Calculated properties

## orthorhombic Hg₃In(100) surface [Pmmn], 8.5 Å thick
PBE results
remark: doubtful
density of states within about 0.2 eV of the Fermi energy: 0.432 states/eV per atom

## hexagonal ZrSeTe [P6̄m2], Se-site As, on 1 of 8 sublattice sites
PBE+D3(BJ) results
density of states within about 0.4 eV of the Fermi energy: 0.452 states/eV per atom

## trigonal Ti₃CN₂ [P3̄m1]
PET-MAD-S 1.6 (machine-learned potential) results
C44: 189.0 GPa

## SnSi2 [F222], P substituting for Si (next to 4 Si), under +1.6% of biaxial strain in the (110) plane, 1 in 20
r²SCAN results
calculated maximum gap around the Fermi energy: 0.221 eV
calculated HOMO-LUMO energy gap ΔE_HL: 0.000 eV

## monoclinic ordered MoSSe₀.₅Te₀.₅ [Pm]
SevenNet-0+D3(BJ) (machine-learned potential) results
ΔE_f: -0.8 eV/atom

## Li4Bi2NbSbO12 [Imm2]
PBE results
remark: doubtful
hole effective mass (harmonic mean over directions): 3.499 m_0

## In₂SSe₂, two-dimensional (2D) nanosheet
PBEsol results
remark: doubtful
electron affinity: 5.3 eV

## monoclinic ordered Ga₀.₄Al₀.₆P₀.₄As₀.₆ [Cm]
PBE results
hole effective mass (harmonic mean over directions): 0.216 m_0

## rhombohedral Fe₂O₃(0001) surface [R3̄c], 8.9 Å thick
PBE results
mean NN distance: 1.888 Å
slab thickness between the outermost nuclei: 7.899 Å
shortest interatomic distance: 1.828 Å

## orthorhombic ordered Hf₁.₅Ti₁.₅N₂O₃ [Amm2], neutral missing O atom (next to 4 Ti), 48-atom supercell
r²SCAN results
mean outward displacement of first-shell atoms from the defect site: 0.084 Å
largest displacement of a host atom: 0.119 Å

## HfTiN [Cmmm], (010) surface, 11.2 Å film
PBEsol results
mean NN distance: 2.114 Å
slab thickness between the outermost nuclei: 10.34 Å
shortest interatomic distance: 2.068 Å

## Li2AgIn [F-43m], neutral Ag-on-Li antisite (next to 4 Ag and 4 Li), 32-atom cell, from the pure elements
PET-MAD-S 1.6 (machine-learned potential) results
ΔE_f: 0.6 eV

## geikielite (MgTiO3) [R-3], (0001) surface, 18.5 Å film
HSE03 results
calculated direct band gap: 5.012 eV
experimental value: bulk MgTiO3 (geikielite, R-3): band gap 3.7 eV

## PdNiAl3 [P3m1]
PET-OMat-S (machine-learned potential) results
G_Hill: 71.27 GPa
aggregate Young's modulus Y (VRH): 180.2 GPa
C11: 212.9 GPa
C12: 86.97 GPa
C13: 72.42 GPa
C33: 258.1 GPa

## tetragonal ordered AlP₀.₅As₀.₅ [P4̄m2]
PBE results
cell parameter a: 3.976 Å
lattice parameter c: 5.621 Å

## zinc blende SnC(110) surface, H-terminated 3.6 Å slab
HSE06@PBE results
ionization energy: 5.5 eV